First-principles data

When AlGa$_6$Sb$_7$ (R3m, rhombohedral) is calculated with r2SCAN+D4, the harmonic mean of the directional hole effective masses is 0.074 m₀.